First-principles data

* pristine Ir(111), surface Ir atom (bonded to 9 Ir, and to N of the adsorbate; 0.2 Å above the adsorbate-free surface's top heavy atom) beside intact adsorbed N2, coverage = 0.98/nm2: r²SCAN on r²SCAN+rVV10 geometries Bader effective charge of iridium in the ground state 0.16 e, Ir Bader charge (core-hole state, incl. hole charge) 0.01 e